First-principles data

The initial uptake of (1-ethyl-1,4-cyclohexadiene)(ethylbenzene)ruthenium after the inhibitor acetic acid (100 Pa; a full layer wherever it stays) on pristine TiN(100) compared to amorphous Si<sub>3</sub>N<sub>4</sub> bearing NH<sub>2</sub> (4.3 nm⁻²) and NH (4.3 nm⁻²) (under 10 Pa of precursor) was studied in transition-state theory on optB88-vdW//r2SCAN+rVV10 (no better than guessing on published processes) (remark: r2SCAN+rVV10 missed its lab check on sticking probabilities; first steps on ideal surfaces, not a film's selectivity; one patch of a glass that a learned potential made; the slab has a lower form; this approach missed its lab check on selectivity; uptake on Si3N4 is rough; uptake on TiN(100) may be too low), where its orders of magnitude in uptake-rate ratio, TiN(100) over Si<sub>3</sub>N<sub>4</sub>, at 150 °C equals -34.2, its orders of magnitude in uptake-rate ratio, TiN(100) over Si<sub>3</sub>N<sub>4</sub>, at 250 °C equals -28.1 and its orders of magnitude in uptake-rate ratio, TiN(100) over Si<sub>3</sub>N<sub>4</sub>, at 350 °C equals -23.9.